{"compound": "rocksalt potassium fluoride", "method": "PBEsol", "GH [GPa]": 18.28, "Young's modulus E in the Hill approximation [GPa]": 46.46, "stiffness matrix element C11 [GPa]": 71.57, "stiffness matrix element C12 [GPa]": 14.92, "stiffness matrix element C44 [GPa]": 13.53, "ω_max(Γ) of the simulation cell [1/cm]": 202.6, "measured": "shear modulus = 16 GPa, Young's modulus = 42.58 GPa (NaCl structure, polycrystal, 298 K, Voigt-Reuss-Hill average of single-crystal constants, from single-crystal elastic constants), C11 = 65 GPa (cubic, single crystal, 298 K), C12 = 14.6 GPa (NaCl structure, single crystal, 298 K, adiabatic, ultrasonic), C44 = 12.5 GPa (rocksalt)"}
{"compound": "F₆K₂MgZn", "space_group": "Fm3̄m", "method": "LDA", "GH [GPa]": 46.07, "Young's modulus E in the Hill approximation [GPa]": 118.2, "ω_max(Γ) of the simulation cell [1/cm]": 551.8, "energy of mixing ΔE_mix (reference states: KZnF₃ and KMgF₃, both in space group Pm3̄m) [meV atom⁻¹]": 1.544, "polycrystalline Poisson's ratio ν (Hill average)": 0.283, "polycrystalline longitudinal sound velocity [km s⁻¹]": 6.311}
{"compound": "CNTiV", "space_group": "P3m1", "method": "MACE-MPA-0 (machine-learned potential)", "GH [GPa]": 145.9, "Young's modulus E in the Hill approximation [GPa]": 371.9, "stiffness matrix element C11 [GPa]": 514.7, "stiffness matrix element C12 [GPa]": 159.5, "stiffness matrix element C13 [GPa]": 159.0, "stiffness matrix element C33 [GPa]": 492.9}
{"compound": "rocksalt niobium carbide", "system": "at 6 GPa", "method": "PET-OMAD-S (machine-learned potential)", "GH [GPa]": 145.1, "Young's modulus E in the Hill approximation [GPa]": 374.3, "stiffness matrix element C11 [GPa]": 599.9, "stiffness matrix element C12 [GPa]": 144.3, "stiffness matrix element C44 [GPa]": 106.5, "polycrystalline Poisson's ratio ν (Hill average)": 0.289, "measured": "NbC (Fm-3m) at ambient pressure: shear modulus = 167 GPa (average shear modulus), Young's modulus = 580 GPa; NbC (fcc, Fm-3m) at ambient pressure: Poisson's ratio = 0.21; NbC (rock salt, Fm-3m) at ambient pressure: C11 = 620 GPa (single crystal), C12 = 200 GPa (single crystal), C44 = 150 GPa (single crystal)"}